Calculated properties

Calculations on the reaction MoH2(C5H5)* + H2 → MoH3* + CpH on Si(100)-(2×1), with one H on each dimer atom, carrying the product of Si-H* + MoCp2H2 → Si-MoH2(C5H5)* + CpH (10 Pa gas pressure, 1.18 nm² cell) with transition-state theory on rev-vdW-DF2//r2SCAN+rVV10 (remark: not checked against measurements; the precursor's own reaction is doubtful) yield an Arrhenius activation energy for product desorption into the gas phase at 250 °C of 2.64 eV and a log10 k in s⁻¹ for the product desorption step at 250 °C of -7.3. With transition-state theory on r2SCAN+rVV10, we obtain for the reaction O-H* + InMe3 → O-InMe2* + CH4 (InMe3 = trimethylindium) at a full inhibitor layer of (dimethylamino)trimethylsilane (bound by SiMe3(NMe2) + H* → SiC3H9* + C2H7N; 2.7 per nm²), less one molecule per cell, on amorphous Al2O3 with 7.2 OH per nm² (1.11 nm² cell, gas at 10 Pa) (remark: not checked against measurements; one patch of a glass that a learned potential made; the slab has a lower form; with estimated vibrations) a log10 of the net turnover frequency in s⁻¹ at 150 °C, neglecting competing reactions of 3.2, a log10 of the net turnover frequency in s⁻¹ at 250 °C, neglecting competing reactions of 2.2 and a log10 of the net turnover frequency in s⁻¹ at 350 °C, neglecting competing reactions of 1.5. Calculations on the reaction ZrCp(NMe2)3 → Zr(NMe2)3* + C5H5* (ZrCp(NMe2)3 = (cyclopentadienyl)tris(dimethylamido)zirconium) on bare TiN(100) slab (simulation cell cross-section 1.16 nm²) with optB88-vdW//r2SCAN+rVV10 (remark: r2SCAN+rVV10 missed its lab check on barriers; crowded by its periodic images; from a constrained structure, not a true saddle) yield an activation barrier from the adsorbed state of 1.08 eV. Calculations on MoOCl4 adsorbed on hydroxylated m-HfO$_2$($\bar{1}$11) (2.3 terminal OH/nm², 2.3 bridging OH/nm²) (simulation cell cross-section 1.31 nm²) with HSE06-D3(BJ)//r2SCAN+rVV10 (remark: not checked against measurements; includes a surface proton's move; the adsorbed molecule has a nearly broken bond) yield a non-dissociative adsorption energy (negative if bound) of -2.85 eV. Calculations on the reaction AlHMe2 → AlC2H6* + H* (AlHMe2 = hydridodimethylaluminium) at a full inhibitor layer of (dimethylamino)trimethylsilane (bound by SiMe3(NMe2) + H* → SiC3H9* + C2H7N; 2.8 per nm²), less one molecule per cell, on a-SiO$_2$ with an OH site density of 4.1 sites/nm² (simulation cell cross-section 1.45 nm²) with HSE06-D3(BJ)//r2SCAN+rVV10 (remark: not checked against measurements; one patch of a glass that a learned potential made; the slab has a lower form) yield an E$_{TS}$ relative to the separated reactants of -0.20 eV, an activation barrier from the adsorbed state of 0.78 eV, a shift of the transition-state energy by the inhibitor, inhibited less uninhibited surface, each at its best site of 0.00 eV and an energy of the adsorbed products relative to the separated reactants of -1.39 eV. With r2SCAN+rVV10, we obtain for the reaction [C6H6O3P]* + Ru(tmm)(CO)3 → [C6H6O3P]Ru(tmm)(CO)2* + CO (Ru(tmm)(CO)3 = tricarbonyl(trimethylenemethane)ruthenium) at a full inhibitor layer of phenylphosphonic acid (bound by PhPO3H2 → PC6H6O3* + ½ H2; 1.9 per nm²) on bare Ru(0001) (1.57 nm² cell) a transition-state Bader charge of the reacting O atom of -1.41 e, a transition-state Bader charge of the reacting Ru atom of 0.89 e and a transition-state Bader charge of the reacting C atom of 1.09 e. With optB88-vdW//r2SCAN+rVV10, we obtain for the reaction N-H* + Ir(MeCp)(chd) → N-Ir(MeCp)(chd·H)* (Ir(MeCp)(chd) = (1,3-cyclohexadiene)(methylcyclopentadienyl)iridium) on amorphous Si$_3$N$_4$, surface groups: 4.3 NH$_2$/nm² + 4.3 NH/nm² (simulation cell cross-section 1.16 nm²) (remark: r2SCAN+rVV10 missed its lab check on barriers; its edge-sharing tetrahedra may be unusually reactive; one patch of a glass that a learned potential made; the saddle may be that of another motion; the slab has a lower form) an activation barrier from the adsorbed state of 1.92 eV and an E$_{TS}$ relative to the separated reactants of 0.84 eV. Calculations on TiBr4 adsorbed on a full inhibitor layer of butanethiol (bound by BuSH → C4H9S* + ½ H2; 6.1 per nm²) on bare Cu(111) (1.48 nm² cell) with rev-vdW-DF2//r2SCAN+rVV10 (remark: not checked against measurements) yield a non-dissociative adsorption energy (negative if bound) of -0.51 eV. With transition-state theory on optB88-vdW//r2SCAN+rVV10, we obtain for tetrakis(dimethylamido)hafnium adsorbed on a full inhibitor layer of acetic acid (bound by AcOH → C2H3O2* + ½ H2; 7.2 per nm²), less one molecule per cell, on bare Pt(111) slab (10 Pa gas pressure, 1.67 nm² cell) (remark: not checked against measurements; the inhibitors move aside, over an unknown barrier; with estimated vibrations) a lg θ$_{eq}$ for molecular adsorption at 250 °C, with no reactions considered of -3.9. With rev-vdW-DF2//r2SCAN+rVV10, we obtain for bis(cyclopentadienyl)ruthenium adsorbed on model Ru native oxide: disordered RuO$_2$ overlayer on Ru(0001), 3.8 OH per nm² (simulation cell cross-section 1.57 nm²) (remark: not checked against measurements; its electronic state is in doubt; one patch of a glass that a learned potential made) a non-dissociative adsorption energy (negative if bound) of -0.90 eV. With r2SCAN+rVV10, we obtain for the reaction [C4H9S]* + MoCp2H2 → H* + [C4H9S]MoH(C5H5)2 (MoCp2H2 = bis(cyclopentadienyl)dihydridomolybdenum) at a full inhibitor layer of butanethiol (bound by BuSH → C4H9S* + ½ H2; 6.1 per nm²) on bare W(110) (1.48 nm² cell) (remark: not checked against measurements; from a constrained structure, not a true saddle) an E$_{TS}$ relative to the separated reactants of 6.04 eV and an activation barrier from the adsorbed state of 6.40 eV. Calculations on H2O adsorbed on a full inhibitor layer of 3-hexyne (bound by hexyne + H* → C6H11*; 2.8 per nm²) on Co native oxide surface model: wurtzite CoO(0001), 5.7 OH/nm², all bridging (10 Pa gas pressure, 1.40 nm² cell) with transition-state theory on HSE06-D3(BJ)//r2SCAN+rVV10 (remark: r2SCAN+rVV10 missed its lab check on layers' densities and losses; includes a rearrangement of the surface) yield a lg θ$_{eq}$ for molecular adsorption at 250 °C, with no reactions considered of -5.6. With transition-state theory on r2SCAN+rVV10, we obtain for Si(NCO)4 adsorbed on a full inhibitor layer of aniline (bound by aniline → C6H6N* + ½ H2; 2.6 per nm²) on bare Mo(110) slab (10 Pa gas pressure, 1.54 nm² cell) (remark: not checked against measurements; with estimated vibrations) a lg θ$_{eq}$ for molecular adsorption at 250 °C, with no reactions considered of -7.1. With optB88-vdW//r2SCAN+rVV10, we obtain for the reaction HfCl4 → HfCl3* + Cl* at a full inhibitor layer of butanethiol (bound by BuSH → C4H9S* + ½ H2; 7.0 per nm²) on bare Rh(111) slab (simulation cell cross-section 0.99 nm²) (remark: not checked against measurements; a surface atom is drawn up, over an unknown barrier; its electronic state is in doubt; r2SCAN+rVV10's magnetism here may be an artefact; the top may be a constrained point on the way into the layer) an E$_{TS}$ relative to the separated reactants of 4.86 eV and a shift of the transition-state energy by the inhibitor, inhibited less uninhibited surface, each at its best site of 6.76 eV. With ωB97M-V//r2SCAN+rVV10, we obtain for the reaction [C4H9O3P]H* + HfCl4 → [C4H9O3P]HfCl3* + HCl at a full inhibitor layer of butylphosphonic acid (bound by BuPO3H2 + OH* → PC4H10O3* + H2O; 1.4 per nm²), less one molecule per cell, on amorphous WO$_3$ with 4.1 × 10¹⁴ OH/cm² (model of W native oxide) (simulation cell cross-section 1.46 nm²) (remark: not checked against measurements; one patch of a glass that a learned potential made) an E$_{TS}$ relative to the separated reactants of -0.77 eV, an activation barrier from the adsorbed state of 0.47 eV, an energy of the adsorbed products relative to the separated reactants of -1.04 eV and a reaction energy from the separated reactants to the separated products of -0.66 eV. With transition-state theory on optB88-vdW//r2SCAN+rVV10, we obtain for the reaction [C4H7O]* + Hf(NMe2)4 → NMe2* + [C4H7O]Hf(NMe2)3* (Hf(NMe2)4 = tetrakis(dimethylamido)hafnium) at a full inhibitor layer of butanal (bound by butanal → C4H7O* + H*; 3.8 per nm²) on clean C54-TiSi$_2$(001) surface (10 Pa gas pressure, 1.57 nm² cell) (remark: not checked against measurements; from a constrained structure, not a true saddle; the slab has a lower form; with estimated vibrations) a log10[k(250 °C)/s⁻¹] for the adsorbed precursor state reacting of -7.5.